Calculated properties

According to r2SCAN, an O atom (bonded to 1 Ga and 3 Zn; 2.66 Å from the defect) at interstitial H (charge -1; as H on metal; nearest metals Ga at 1.7 Å, Ga at 2.0 Å, Zn at 2.9 Å, Ga at 2.9 Å and Ga at 3.4 Å) in low-density amorphous InGaZnO4 (5.53 g/cm³) (remark: not checked against measurements; a learned potential made the glass; usually not the lowest form at this charge; includes a lasting rearrangement of the glass; without the cell's charged background, about 0.2 eV higher per unit of positive charge; with the core hole its sign may differ) has an initial-state O 1s core-level binding energy shift relative to the O average in the defect-free film of 0.57 eV and an initial-state O 1s core-level binding energy shift relative to the same atom in the defect-free structure of -0.60 eV.